[PBE0-D3(BJ) on r2SCAN+rVV10 geometries] organosilicate glass (SiCOH) with CH3/Si = 1 (Si22C22O33H66 model), one HF molecule, at the bottleneck of one simulation cell, centered 1.2 Å from the nearest atom of the unperturbed glass, shortest guest–host contact H···O 1.58 Å (remark: not checked against measurements; the glass is a bond-switching model; one of the path's saddles is unconfirmed, so the barrier may be too low; a lower path may be missing): ETS − E_gas for permeation (TS: highest point of the easiest path through the glass, gas: free-gas reference state) = -0.15 eV, overall diffusion barrier along the optimal minimum-energy path (MEP) through the glass, referenced to the lowest-energy site = 0.33 eV
[r2SCAN+rVV10] a-SiCN:H (39 at.% H, Si36N22C28H54), one H2O molecule, at the limiting aperture of a single model cell, centered 2 Å from the closest atom of the undeformed glass, with a nearest contact of 1.92 Å from diffusant H to network H (remark: not checked against measurements; the glass is a bond-switching model; for the intact gas, which may also react with the glass): ETS − E_gas for permeation (TS: highest point of the easiest path through the glass, gas: free-gas reference state) = -0.19 eV, overall diffusion barrier along the optimal minimum-energy path (MEP) through the glass, referenced to the lowest-energy site = 0.28 eV, zero-point energy correction to the permeation barrier = 0.07 eV
[PBE0-D3(BJ) on r2SCAN+rVV10 geometries] non-crystalline SiO2 of normal mass density from a bond-switching simulation, one CO2 molecule, closest guest–host pair C···O at 2.44 Å, in one cell's bottleneck, bounded by a ring of 8 Si plus 8 O and centred 2.11 Å from the nearest atom of the glass without the guest (remark: not checked against measurements; the glass is a bond-switching model): ETS − E_gas for permeation (TS: highest point of the easiest path through the glass, gas: free-gas reference state) = 0.88 eV, overall diffusion barrier along the optimal minimum-energy path (MEP) through the glass, referenced to the lowest-energy site = 1.29 eV
[PBE0-D3(BJ) on r2SCAN+rVV10 geometries] amorphous-phase Si4O5N2, one He atom, diffusion bottleneck of a single cell, in an Si6N1O5 ring, centered 2.13 Å from the closest atom of the guest-free glass, closest contact d(He–O) = 2.27 Å (remark: not checked against measurements; a learned potential made the glass): ETS − E_gas for permeation (TS: highest point of the easiest path through the glass, gas: free-gas reference state) = 0.38 eV, overall diffusion barrier along the optimal minimum-energy path (MEP) through the glass, referenced to the lowest-energy site = 0.43 eV
[r2SCAN on r2SCAN+rVV10 geometries] OSG (SiCOH) with two methyl groups per three Si atoms (modeled as Si27C18O45H54), one NO molecule, at the bottleneck of one simulation cell, centered 1.68 Å from the nearest atom of the unperturbed glass, shortest guest–host contact N···H 2.51 Å (remark: not checked against measurements; the glass is a bond-switching model; the search can miss sites where the gas takes an electron or reacts; one of the path's saddles is unconfirmed, so the barrier may be too low; the top is approximate, as no saddle converged): ETS − E_gas for permeation (TS: highest point of the easiest path through the glass, gas: free-gas reference state) = 0.13 eV, overall diffusion barrier along the optimal minimum-energy path (MEP) through the glass, referenced to the lowest-energy site = 0.26 eV
[PBE0-D3(BJ) on r2SCAN+rVV10 geometries] Si40O40N18C10H14 model of amorphous SiOCN with 11 at.% hydrogen, one Cl2 molecule, at the bottleneck of one simulation cell, in a ring of 8 Si, 1 C, 2 N and 5 O atoms, centered 2.14 Å from the nearest atom of the unperturbed glass, shortest contact Cl–H 2.41 Å (remark: not checked against measurements; the glass is a bond-switching model; for the intact gas, which may also react with the glass): ETS − E_gas for permeation (TS: highest point of the easiest path through the glass, gas: free-gas reference state) = 0.51 eV, overall diffusion barrier along the optimal minimum-energy path (MEP) through the glass, referenced to the lowest-energy site = 0.90 eV
[PBE0-D3(BJ) on r2SCAN+rVV10 geometries] amorphous-phase Si2N2O, one Ar atom, passing through a ring of 6 Si, 5 N and 1 O at one cell's bottleneck, centered 1.82 Å from the nearest atom of the glass before gas insertion, closest approach Ar to N 2.39 Å (remark: not checked against measurements; a learned potential made the glass): ETS − E_gas for permeation (TS: highest point of the easiest path through the glass, gas: free-gas reference state) = 4.48 eV, overall diffusion barrier along the optimal minimum-energy path (MEP) through the glass, referenced to the lowest-energy site = 3.64 eV
[rev-vdW-DF2 on r2SCAN+rVV10 geometries] a-SiCN:H (21 at.% H, Si46N32C26H28), one H2 molecule, one simulation cell's bottleneck, Si8C4N4 ring, centered 1.62 Å from the closest atom of the pristine glass, closest contact H···H = 1.57 Å (remark: not checked against measurements; the glass is a bond-switching model; for the intact gas, which may also react with the glass): ETS − E_gas for permeation (TS: highest point of the easiest path through the glass, gas: free-gas reference state) = 0.65 eV, overall diffusion barrier along the optimal minimum-energy path (MEP) through the glass, referenced to the lowest-energy site = 0.83 eV
[r2SCAN+rVV10] amorphous SiO2 (OH/Si = 1/6, modeled as Si36O75H6), one H2 molecule (remark: not checked against measurements; the glass is a bond-switching model): median permeation barrier over 5 cells (highest point on the lowest-barrier path through the glass, relative to the free gas) = 0.30 eV, permeation activation energy EP including zero-point energy (highest point of the easiest path across the glass, gas-phase reference, 5-cell median) = 0.43 eV, median diffusion barrier over 5 cells (highest point on the lowest-barrier path through the glass, relative to the lowest-energy site) = 0.44 eV, ZPE-corrected diffusion barrier (highest point on the lowest-barrier path through the glass, relative to the most stable site, median of 5 cells) = 0.52 eV
[rev-vdW-DF2 on r2SCAN+rVV10 geometries] hybrid organosilica glass (SiCOH) with CH2 substituted for one in four bridging oxygens (simulation cell Si32C16O48H32), one CO molecule, closest guest–host pair C···O at 2.69 Å, in one cell's bottleneck, bounded by a ring of 7 Si plus 7 O and centred 2.46 Å from the nearest atom of the glass without the guest (remark: not checked against measurements; the glass is a bond-switching model): ETS − E_gas for permeation (TS: highest point of the easiest path through the glass, gas: free-gas reference state) = 0.48 eV, overall diffusion barrier along the optimal minimum-energy path (MEP) through the glass, referenced to the lowest-energy site = 0.75 eV
[r2SCAN+rVV10] organosilicate glass (SiCOH) with one methyl group to three Si (modelled as Si30C10O55H30), one NH3 molecule, at one cell's bottleneck, centred 1.25 Å from the nearest atom of the undisturbed glass, closest contact H to O 2.10 Å (remark: not checked against measurements; the glass is a bond-switching model; a lower path may be missing): ETS − E_gas for permeation (TS: highest point of the easiest path through the glass, gas: free-gas reference state) = 0.33 eV, overall diffusion barrier along the optimal minimum-energy path (MEP) through the glass, referenced to the lowest-energy site = 0.77 eV, zero-point energy correction to the permeation barrier = 0.08 eV
[r2SCAN on r2SCAN+rVV10 geometries] hydrogenated amorphous silicon nitride (SiN:H) with 20% H (modelled as Si44N62H26), one He atom, at one cell's bottleneck, in a ring of 6 Si and 6 N atoms, centred 1.3 Å from the nearest atom of the undisturbed glass, closest contact He to H 1.67 Å (remark: not checked against measurements; the glass is a bond-switching model): ETS − E_gas for permeation (TS: highest point of the easiest path through the glass, gas: free-gas reference state) = 1.19 eV, overall diffusion barrier along the optimal minimum-energy path (MEP) through the glass, referenced to the lowest-energy site = 1.20 eV